Task: estimate the DFT (r2SCAN) result for 9R metallic lithium in R-3m.
Answer: heat of formation 0.00 eV per atom

Q: What does r2SCAN+rVV10 give for Ga2SiS in P-4m2?
A: The bulk modulus is 71 GPa.

Q: What does DFT (r2SCAN) give for YCu2Ge2 in I4/mmm?
A: The degree of cancellation of the positive thermal expansivity contribution by negative-γ phonon modes at T = 300 K (r2SCAN meta-GGA) is 0.00 %, the fully quasi-harmonic mean linear thermal expansivity at T = 300 K computed with r2SCAN is 14.6 ppm/°C and the mean linear CTE (300–1000 K) mismatch with 8 × 10⁻⁶/K (r2SCAN) is 6.14 ppm/°C.

Task: estimate the hybrid DFT (HSE06) result for Ba2ZnN2 in I4/mmm.
Answer: computed direct band gap 1.39 eV, computed band gap including spin-orbit coupling 1.27 eV, theoretical density 5.43 g/cm^3 and decomposition energy (negative if stable) -14 meV/atom

Task: estimate the r2SCAN+U+rVV10 result for Li3Mn2Cl8 in P2/c.
Answer: computed band gap 0.44 eV

Q: What does r2SCAN+rVV10 give for a (10-1)-oriented surface of Ga3AsTe2Se in Cm?
A: The surface energy γ is 0.57 J m-2.

Q: What does r2SCAN, for the best-conducting or the mean polarisation give for Ti2NbBi in P42/mmc (remark: above a zero of ε1 at 1.15 eV that is too damped to count)?
A: The Epl of the lowest plasmon mode (best-conducting or average polarization) is 18.01 eV.

Q: What does DFT (r2SCAN) give for BaFeN2 in Cmce?
A: The net magnetization is 0.00 μ_B/atom.

Task: estimate the linear response in r2SCAN result for NbPS in Immm.
Answer: EPC constant λ calculated with r2SCAN 0.62

Q: What does DFT (r2SCAN) give for Hf2GeAs3 in P-4m2?
A: The theoretical density is 9.74 g/cm^3, the decomposition energy (negative if stable) is 20 meV/atom, the crystal binding energy relative to isolated atoms is 4.99 eV per atom and the Fermi-level density of states is 0.31 per eV per atom.

Q: What does r2SCAN+U give for Rb4Fe2O5 in C2/c?
A: The net magnetization is 0.00 μ_B/atom.

Q: What does DFT (r2SCAN) give for BaSrLuBiO6 in Pc?
A: The theoretical density is 7.79 g/cm^3, the decomposition energy (negative if stable) is 12 meV/atom and the crystal binding energy relative to isolated atoms is 5.41 eV per atom.

Q: What does DFT (r2SCAN) give for Zr4FeCo in I422?
A: The heat of formation is -0.07 eV per atom.

Task: estimate the r2SCAN+rVV10 result for Nb4SiTe4 in Pbam.
Answer: net magnetization 0.00 μ_B/atom

Q: What does DFT (r2SCAN) give for the (110) surface of Hf5Te4 in I4/m?
A: The vacuum work function is 3.47 eV.

Q: What does ensemble Monte Carlo (on r2SCAN's valleys corrected by HSE06) give for BaSrMgAs2 in Cmc2_1?
A: The average electron transit velocity for the first 50 nm traveled in a 100 kV/cm field is 1.77 10⁷ cm/s and the electron drift velocity at 100 kV/cm is 1.00 10⁷ cm/s.